compound & space group & system & observed & method & remark & result \\
\hline
tungsten technetium aluminum silicide (W$_{2}$TcAlSi$_{5}$) & Fmm2 & - & - & DFT-r2SCAN & - & magnetic moment per atom 0.00 μ_B/atom \\
HgN$_{2}$Se$_{2}$Zr$_{2}$ & P$\bar{3}$m1 & - & - & DFT-r2SCAN & - & formation energy per atom -1.27 eV per atom \\
intermetallic BaHg$_{2}$ & P6/mmm & - & - & DFT-r2SCAN & - & formation energy per atom -0.58 eV per atom \\
Al$_{4}$CO$_{3}$S & Cmc2$_{1}$ & - & - & DFT-r2SCAN & - & calculated band gap E$_{g}$ 4.54 eV \\
chalcopyrite BCuS$_{2}$ & - & - & - & r2SCAN+rVV10 & - & crystallographic density D$_{x}$ 4.12 g/cm3; decomposition energy (negative if stable) -23 meV per atom; cohesion energy 4.61 eV per atom \\
Ni2TiAl & Fm-3m & - & - & DFT-PBEsol & - & intrinsic resistivity at 300 K 42.1 micro-ohm cm \\
H$_{4}$K$_{2}$ORb$_{2}$ & Fmm2 & - & - & DFT-HSE06 & - & calculated band gap E$_{g}$ 4.28 eV \\
F$_{4}$Hg$_{2}$MoO$_{2}$ & C2 & - & - & r2SCAN+rVV10 & - & crystallographic density D$_{x}$ 7.06 g/cm3; decomposition energy (negative if stable) 32 meV per atom; cohesion energy 3.81 eV per atom \\
defect chalcopyrite zinc gallium selenide & - & - & band gap 2.2 eV (defect chalcopyrite, 298 K, approximate) & DFT-HSE06 & - & calculated smallest direct band-gap energy E$_{g}$,dir 2.52 eV \\
NaAlF4 & Cmcm & - & - & DFT-r2SCAN & without LO-TO splitting & highest optical phonon frequency at Γ 689 1/cm \\
NbPS & Immm & - & - & PBEsol, fully quasi-harmonic & - & average linear CTE at 300 K from full quasi-harmonic PBEsol calculations 7.3 ppm/°C \\
foordite (tin niobate) & - & - & - & r2SCAN+rVV10 & - & crystallographic density D$_{x}$ 5.75 g/cm3; decomposition energy (negative if stable) -31 meV per atom; cohesion energy 6.43 eV per atom \\
BeBiFO$_{2}$ & P4mm & - & - & DFT-HSE06 & - & calculated smallest direct band-gap energy E$_{g}$,dir 4.43 eV \\
gallium antimonate & Cmmm & - & - & DFT-r2SCAN & - & electron effective mass for density of states calculations 0.25 m_e; electron effective mass in the lightest direction 0.22 m_e; m*$_{e}$ along the heaviest axis 0.30 m_e; interband spacing to the next-higher band at the electron band edge 4.24 eV; m*$_{DOS}$,h 1.45 m_e; minimum eigenvalue of the hole effective-mass tensor 1.09 m_e \\
DyTi2O5 & Pbam & no spin & - & DFT-r2SCAN & - & crystallographic density D$_{x}$ 6.09 g/cm3; total DOS at the Fermi energy 0.602 per eV per atom \\
LaPd2Be2C & I4/mmm & - & - & DFT-r2SCAN & - & mean atomic volume 14.9 Å³/atom \\